Computed values

| formula | system | functional | remark | result |
|---|---|---|---|---|
| V_Ga near the interface of HfO₂ with the (0001) face of GaN | 4.2 Å into the GaN from interface 2, the N face, (000-1), of GaN against HfO2, at a site bonded to 4 N | DFT-r2SCAN | one site in one model; the defect moves or rebonds away from this site; includes a wider rearrangement of the stack; not converged with the cell's size; the same calculation in HSE06 missed its lab check | trap energy E_T − E_V for the +4/+3 transition, with respect to the GaN valence band 0.00 eV |
| an O vacancy near the interface of Al2SiO5 on GaN(0001) | 4.0 Å into the amorphous Al2SiO5 from interface 1, the Ga face, (0001), of GaN against Al2SiO5, at a site bonded to 2 Al + 1 Si | DFT-r2SCAN | one site in one model; a nearby site is lower; a lower state of another sort isn't counted; includes a wider rearrangement of the stack; a lower structure may be missing; the same calculation in HSE06 missed its lab check | trap energy E_T − E_V for the +2/0 transition, with respect to the GaN valence band 2.16 eV |
| N on O's site near the interface of Al2O3 on GaN(0001) | 4.6 Å into the amorphous Al2O3 from interface 2, the N face, (000-1), of GaN against Al2O3, at a site bonded to 3 Al | DFT-r2SCAN | one site in one model; the same calculation in HSE06 missed its lab check | trap energy E_T − E_V for the +1/0 transition, with respect to the GaN valence band 0.35 eV; trap energy E_T − E_V for the 0/-1 transition, with respect to the GaN valence band 1.17 eV |
| O_i near the SiO₂/GaN(1-100) interface | 0.7 Å into the amorphous SiO2 from interface 1, bonded to 2 Ga + 1 Si at charge +2, bonded to 1 Ga + 1 Si at charge -2 | DFT-r2SCAN | one site in one model; includes a wider rearrangement of the stack; the defect moves or rebonds away from this site; the same calculation in HSE06 missed its lab check | trap energy E_T − E_V for the +2/+1 transition, with respect to the GaN valence band 0.42 eV; trap energy E_T − E_V for the +1/0 transition, with respect to the GaN valence band 0.55 eV |
| (V_N + F) near the interface of polar-oriented GaN with overlying Si₃N₄ | 5.1 Å into the amorphous Si3N4 from interface 1, the Ga face, (0001), of GaN against Si3N4 | TASK | one site in one model; one charge is only metastable; the same calculation in HSE06 missed its lab check | trap energy E_T − E_V for the +2/+1 transition, with respect to the GaN valence band 3.50 eV |
| Al vacancy near the heterointerface of Al₀.₂₅Ga₀.₇₅N grown pseudomorphically on GaN(0001) | 6.1 Å into the Al0.25Ga0.75N from interface 2, the N face, (000-1), of GaN against Al0.25Ga0.75N, at a site bonded to 4 N | DFT-r2SCAN | one site in one model; the same calculation in HSE06 missed its lab check | trap energy E_T − E_V for the 0/-1 transition, with respect to the GaN valence band 0.90 eV; trap energy E_T − E_V for the -1/-2 transition, with respect to the GaN valence band 1.30 eV |
| N vacancy near the heterointerface of Al₀.₅Ga₀.₅N grown pseudomorphically on GaN(0001) | 6.1 Å into the Al0.5Ga0.5N from interface 1, the Ga face, (0001), of GaN against Al0.5Ga0.5N, at a site bonded to 2 Al + 2 Ga | HISS | one site in one model; one charge is only metastable; the same calculation in HSE06 missed its lab check | trap energy E_T − E_V for the 0/-1 transition, with respect to the GaN valence band 4.10 eV |